Computed values

crystal	symmetry	case	method	remark	result
reaction of SiCl3OCH3 with CH3OH to form SiCl2(OCH3)2 and HCl in the gas phase	-	-	ωB97M-V//ωB97X-D3(BJ)	this method missed its lab check on activation energies	activation enthalpy ΔH‡ at 298 K for the singlet pathway from isolated reactants 55.4 kJ/mol
P on Ti's site in amorphous Ti47N33O20	-	mean over sites	r²SCAN	a learned potential made the glass	electrons lost by P according to Bader charge analysis 0.58 e; VB(P) 14.0 Å^3; μ(P) 0 Bohr magnetons; minimum interatomic distance to P 1.72 Å
In-Zn-O in the amorphous phase (In:Zn at. ratio 1:2)	-	In atom (bonded to 5 O; 3.45 Å from the defect) at an O vacancy holding one H (charge +1; as H on metal; the missing O was bonded to 1 In and 3 Zn; nearest metals Zn at 1.9 Å, Zn at 2.0 Å, In at 2.3 Å, Zn at 2.6 Å and Zn at 3.4 Å)	HSE06 on r2SCAN geometries	such values missed their lab check, which had only other elements; a learned potential made the glass	C_Q(¹¹⁵In) -174 MHz
NH3* → NH2* + H* on acac-precovered Ir(211) (1.6 acac/nm²)	-	1.82 nm² cell, acac: acetylacetonate	rev-vdW-DF2	this method missed its lab check on clean surfaces' barriers; the layer has a lower arrangement that the search missed; counts from the reactant's rearranged layer; the search may have missed a lower arrangement of the layer; the clean surface's cell may differ in width	transition-state energy relative to that on the clean surface, both referenced to the gas phase 0.23 eV
decomposition of CH3C(CH2)NCH2* into CH3C(CH2)NCH* and H* over Ni/Si-terminated NiSi(010) (lattice constants ordered b < a < c)	-	-	harmonic transition-state theory on rev-vdW-DF2	this method missed its lab check on barriers	log10 of the forward rate constant in s⁻¹ at 200 °C -1.2; log10 of the forward rate constant in s⁻¹ at 300 °C 1.3; log10 of the forward rate constant in s⁻¹ at 400 °C 3.1; log10 of the backward rate constant in site⁻¹ s⁻¹ at 300 °C and unit coverages 5.5; log10 of the reactive sticking coefficient at 300 °C 0.0
hydrogenated amorphous silicon carbide (SiC:H) with 42% H (modelled as Si40C44H60)	-	reaction Si-CH3 + HBr → Si-Br + CH4 of one molecule with one Si-CH3 bond, at one 1.88 Å bond picked for a low transition state, with the attacked Si bonded to 4 C, and the leaving C to 3 H and 1 Si at angles of 106°, 108° and 120° to the bond	r2SCAN on r2SCAN+rVV10 geometries	not checked against measurements; the glass is a bond-switching model	pre-reactive complex energy relative to the separated reactants (free molecule and empty glass) 0.94 eV
wurtzite GaN	P63mc	Cd on Ga's site next to interstitial F, charge -1, spin 1/2, about C1 symmetry, nucleus: Cd with 4 N at 2.15 to 2.52 Å and 1 F at 2.37 Å, part of the defect, 2.52 Å from the atom with the most spin	DD-PBE0 on HSE06 geometries	the isotropic part lacks core polarization	isotropic part of the hyperfine interaction with cadmium-111 197 MHz; axial hyperfine parameter b of ¹¹¹Cd (defined by A∥ = a + 2b) -21.9 MHz
hydroxylated monoclinic HfO2(-111) slab carrying 2.3 bridging and 2.3 terminal OH groups per square nanometer	-	band of the bend of OH bonded to two Hf (the higher in wavenumber of 2 such; one mode per cell) at the reacting site before the step O-HfCl3* + H2O → O-HfCl2(OH)* + HCl (earlier: HfCl4 binds at O-H and loses Cl as HCl), cell covering 1.3 square nanometres	r2SCAN+rVV10	not checked against measurements	infrared band strength per cell for out-of-plane polarisation 73 km/mol